Computed values

formula; symmetry; case; theory; remark; result
the reaction Al(CH3CH(CH2)CH3)3* → Al(CH3CH(CH2)CH3)2* + CH3CH(CH2)CH3* on Al-terminated RuAl(100) precovered with 1.2 dmbd per nm²; -; 1.61 nm² cell, dmbd: 2,3-dimethylbutadiene; optB88-vdW//rev-vdW-DF2; "the same calculation in rev-vdW-DF2 missed its lab check on clean surfaces' barriers; any barrier to entering the layer is left out"; saddle-point energy with respect to the gaseous reactant -0.16 eV
titanium disilicide; Fddd; Os diffusion via vacancies, occupying the Ti lattice site, associated with a missing Ti atom, lattice constants in the order c > b > a; DFT (r2SCAN); not checked against measurements; Eb(solute–vacancy), with Eb > 0 for attraction 0.41 eV
alpha-aluminum oxide; R-3c; defect pair of N substituting for O and Ca substituting for Al, charge +1, spin 1/2, about C1 symmetry, nucleus: Al with 6 O at 1.83 to 2.01 Å, 2.63 Å from the atom with the most spin; DD-PBE0 on HSE06 geometries; "this charge is never the stable one; the isotropic part lacks core polarization"; "a_iso(²⁷Al) 15.7 MHz; ²⁷Al anisotropic hyperfine constant b (A∥ = a + 2b) 1.68 MHz"
surface reaction SiH3SiH2(a) → SiH3(a) + SiH2(a) on Si-terminated Mo3Si(110) with Cl preadsorbed at 4.4 atoms nm⁻²; -; slab cell with a surface area of 1.35 nm²; harmonic transition-state theory on optB88-vdW//rev-vdW-DF2; "the same calculation in rev-vdW-DF2 missed its lab check on clean surfaces' barriers; the layer rearranges into a higher form than its reference, and a lower one may exist; an adsorbate has partly split; an adsorbed state may be short-lived"; "log10(k1/s⁻¹), forward step, T = 200 °C 9.5; log10(k1/s⁻¹), forward step, T = 300 °C 10.1; log10(k1/s⁻¹), forward step, T = 400 °C 10.6"
wurtzite ZnO; P63mc; Ag on Zn's site next to N on O's site, charge +3, spin 1/2, about Cs symmetry, nucleus: Zn with 4 O at 1.91 to 2.00 Å, 4.39 Å from the atom with the most spin, mean of 2 alike; hybrid DFT (HSE06); -; "CQ(⁶⁷Zn) -14.5 MHz; nuclear quadrupole coupling asymmetry η 0.37; site spin magnetisation (Voronoi-cell integration) -0.001 electrons; net s-electron spin within the atom's projector augmented-wave sphere 0.001 electrons; p contribution to the site's PAW-sphere spin magnetisation 0.001 electrons; d contribution to the site's PAW-sphere spin magnetisation -0.001 electrons"
the aqueous cleavage of the Si-N bond of Si(OH)3-NHSiF3 (a cluster model of silicon nitride) by water (helped by H3PO4); -; 3 further explicit waters, etchant at 1 mol/L, associative path; PBE0-D3(BJ)/SMD//B3LYP-D4; "this method missed its lab check; in ωB97M-V/SMD it lies below a neighboring minimum, so is no barrier from that side"; "Gibbs free energy change from the isolated reactants to the second transition state (hydrogen transfer) at 25 °C 49.8 kJ/mol; Gibbs free energy of TS3 (Si-N bond cleavage) relative to the separated reactants at 25 °C 45.7 kJ/mol"
IrH(PF3)3 + N2O → IrH(O)(PF3)3 + N2 (O transfer, gas phase); -; -; ωB97M-V//ωB97X-D3(BJ); "this method missed its lab check on activation energies; strong spin-orbit coupling is left out; a far lower saddle may exist"; enthalpy of the transition state at 298 K relative to the separated reactants for step 2 of 2 on the triplet pathway 158.2 kJ/mol
wurtzite beryllium oxide; -; Nb substituting for Be; r²SCAN with HSE06 band edges; "less sure for a partly filled d or f shell; a charge may not be stable; the host's gap may be too narrow"; "charge-state transition level (2-/-) referenced to the VBM 8.46 eV; charge-state transition level (2-/-) under the CBM 1.10 eV"